Formula & Space group & Theory & E − E(P41212) [meV atom⁻¹] \\
\hline
SiO$_2$ & I4$_1$/amd & DFT-PBEsol & 133.0 \\